Calculated properties

[SevenNet-0 (machine-learned potential)] HoBi (space group No. 225), strained +1.5% in shear between [110] and [001]: energy difference ΔE with respect to the unstrained lattice = 0.167 meV per atom, shear stress σ_s = 0.113 GPa
[LDA] ordered GeS₀.₅Se₀.₅, free-standing 2D crystal, uniaxial strain of +4% parallel to the shortest primitive vector (remark: without LO-TO splitting): top zone-centre optical mode = 315 1/cm
[GGA-PBE] ZnGeCl₆ (space group No. 148): Debye temperature (elastic) = 245.6 K
[GGA-PBE] CdZn₂S₃ (space group No. 44): calculated min. direct gap = 1.542 eV